Calculations on Au substituting for Zn (next to 6 Cu, 2 Pd and 4 Zn) in monoclinic PdCu5Zn6 (C2/m, no. 12) (1-in-18 replacement) with DFT-PBEsol yield a density of states within about 0.4 eV of the Fermi energy of 0.278 states/eV per atom.

With TPSS, we obtain for Ga substituting for Ni in H2NiC2N4 (Pnnm) (1 in 4) a net spin magnetic moment per cell of 5 μB and a maximum atom-resolved spin moment of 1.407 μB.

With DFT-PBEsol, we obtain for a neutral Al vacancy (11-fold site) in Ag2Cu3Al8 (Cmmm) (26-atom cell, from the pure elements) a defect formation energy of 0.5 eV.

With DFT-PBEsol, we obtain for hexagonal Zr3Rh2NiGa3 (P-62m, no. 189) an elastic tensor component C33 of 203.0 GPa, an elastic tensor component C44 of 89.85 GPa, a Hill-averaged Poisson ratio of 0.314, a longitudinal sound speed in the polycrystalline material of 5.476 km s⁻¹, a polycrystalline transverse sound velocity of 2.853 km s⁻¹ and an elastic-constant Debye temperature TD of 376.2 K.

With hybrid DFT (HSE06), we obtain for SnSO (P213) (remark: doubtful) a k at 589 nm of 0.344.

Calculations on cementite-type Cr3C(010) surface (13.2 Å thin film) with HSE12s yield a density of states within about 0.2 eV of the Fermi energy of 0.550 states/eV per atom.

Calculations on monoclinic TiIrZn2(001) surface (P2_1/m, no. 11) (10.0 Å thin film) with DFT (r2SCAN) yield an average nearest-neighbor distance of 2.572 Å, a film thickness measured between the outermost atomic centers of 8.872 Å and a minimum nearest-neighbour distance of 2.512 Å.

With DFT-PBEsol, we obtain for the (001) surface of W2P3 (C2/m) (7.6 Å film) an E_vac − EF of 4.8 eV.

With DFT-PBEsol, we obtain for rhombohedral zinc tin trioxide (R-3c, no. 167) a V/N of 11 Å^3/atom.

With PBEsol+U, we obtain for Bi substituting for Si in Mg2GeSiN4 (Pmn21) (1 in 4) a net spin magnetic moment per cell of 0.995 μB and a maximum atom-resolved spin moment of 0.197 μB.

Calculations on Ir substituting for W in monoclinic tungsten monoboride (C2/c, no. 15) (1-in-14 replacement) with SOGGA (remark: doubtful: it includes the strain energy of another functional's geometry) yield a ΔE_sub of 1.5 eV.

Calculations on Zr substituting for W (site 2 of 2) in W2TiMoSe8 (Cm) (1 in 4) with PET-MAD-S 1.6 (machine-learned potential) (remark: doubtful: it includes the strain energy of another functional's geometry) yield a ΔE_sub of -1.9 eV.

Calculations on Sb substituting for Mg in CaTi2O4-type magnesium aluminum oxide (1-in-10 replacement) with r2SCAN+D3(BJ)-ATM yield a net spin magnetic moment per cell of 1 μB and a maximum atom-resolved spin moment of 0.205 μB.

Calculations on beta-RbCrCl3(100) surface (6.0 Å thin film) with MACE-MPA-0 (machine-learned potential) (remark: not the ground state) yield a surface energy γ of 0.1 J/m².

With DFT-PBEsol, we obtain for tetragonal Ti6CoCu (I4/mmm, no. 139) an elastic tensor component C33 of 168.2 GPa, an elastic tensor component C44 of 79.67 GPa, a Hill-averaged Poisson ratio of 0.317, a longitudinal sound speed in the polycrystalline material of 6.125 km s⁻¹, a polycrystalline transverse sound velocity of 3.171 km s⁻¹ and an elastic-constant Debye temperature TD of 430.5 K.

With HSE12s, we obtain for tetragonal Rh5AgIn4 (P4/mmm, no. 123) a density of states within about 0.2 eV of the Fermi energy of 0.253 states/eV per atom.